{"formula": "SnGeSi2O8", "sg": "C2/m", "xc": "SevenNet-0 (machine-learned potential)", "wavenumber of the lowest-lying optical phonon at the Brillouin zone centre (negative if imaginary) [1/cm]": 137.7}
{"formula": "HfGeSi2O8", "sg": "I-4m2", "xc": "DFT-PBEsol", "wavenumber of the lowest-lying optical phonon at the Brillouin zone centre (negative if imaginary) [1/cm]": -68.65, "direction-averaged optical dielectric constant": 4.377}
{"formula": "orthorhombic ordered WS1.5Te0.5", "sg": "Pmc2_1, #26", "xc": "PET-OMat-S+D3(BJ) (machine-learned potential)", "wavenumber of the lowest-lying optical phonon at the Brillouin zone centre (negative if imaginary) [1/cm]": 23.17}
{"formula": "tetragonal Hf2CrCN2", "sg": "I4/mmm, #139", "xc": "MACE-MPA-0 (machine-learned potential)", "remark": "not the ground state", "wavenumber of the lowest-lying optical phonon at the Brillouin zone centre (negative if imaginary) [1/cm]": 98.58}
{"formula": "hexagonal diamond Si", "sg": "P63/mmc", "xc": "rSCAN", "wavenumber of the lowest-lying optical phonon at the Brillouin zone centre (negative if imaginary) [1/cm]": 111.0}
{"formula": "rhombohedral ordered Ga0.5Al0.5As0.5Sb0.5", "sg": "R3m, #160", "xc": "DFT-PBEsol", "wavenumber of the lowest-lying optical phonon at the Brillouin zone centre (negative if imaginary) [1/cm]": 53.03}
{"formula": "Ru2FeNiSi8", "sg": "R3m", "xc": "SevenNet-l3i5 (machine-learned potential)", "wavenumber of the lowest-lying optical phonon at the Brillouin zone centre (negative if imaginary) [1/cm]": 72.69}
{"formula": "MgBi", "sg": "P-6m2", "case": "+1% biaxial strain in the (0001) plane", "xc": "DFT (LDA)", "wavenumber of the lowest-lying optical phonon at the Brillouin zone centre (negative if imaginary) [1/cm]": 121.6}
{"formula": "rhombohedral BaNb2P2O11", "sg": "R-3m, #166", "xc": "PET-OMat-S+D3(BJ) (machine-learned potential)", "wavenumber of the lowest-lying optical phonon at the Brillouin zone centre (negative if imaginary) [1/cm]": -102.0}
{"formula": "In2PAs", "sg": "P-4m2", "case": "+2% uniaxial strain along [001]", "xc": "DFT-PBE", "wavenumber of the lowest-lying optical phonon at the Brillouin zone centre (negative if imaginary) [1/cm]": 58.86}
{"formula": "rhombohedral ordered Sn0.3Si0.7", "sg": "R3m, #160", "case": "under biaxial strain of -0.8% in the (0001) plane", "xc": "PET-OMat-S (machine-learned potential)", "wavenumber of the lowest-lying optical phonon at the Brillouin zone centre (negative if imaginary) [1/cm]": 45.15}
{"formula": "tetragonal ordered Hg0.5Zn0.5Te", "sg": "P-4m2, #115", "case": "under biaxial strain of -1.5% in the (110) plane", "xc": "Stillinger-Weber (force field)", "wavenumber of the lowest-lying optical phonon at the Brillouin zone centre (negative if imaginary) [1/cm]": 63.82}
{"formula": "TaNb3C4", "sg": "P-6m2", "xc": "MACE-MPA-0 (machine-learned potential)", "wavenumber of the lowest-lying optical phonon at the Brillouin zone centre (negative if imaginary) [1/cm]": 99.64}
{"formula": "rhombohedral Al2CS", "sg": "R3m, #160", "case": "uniaxially strained by +0.5% along [1-100]", "xc": "PET-OMAD-S (machine-learned potential)", "wavenumber of the lowest-lying optical phonon at the Brillouin zone centre (negative if imaginary) [1/cm]": 146.9}
{"formula": "orthorhombic KLuTi2O6", "sg": "Amm2, #38", "xc": "DFT-PBE", "wavenumber of the lowest-lying optical phonon at the Brillouin zone centre (negative if imaginary) [1/cm]": -75.87}
{"formula": "trigonal gallium antimonate", "sg": "P3_121, #152", "xc": "SevenNet-0 (machine-learned potential)", "wavenumber of the lowest-lying optical phonon at the Brillouin zone centre (negative if imaginary) [1/cm]": 31.25}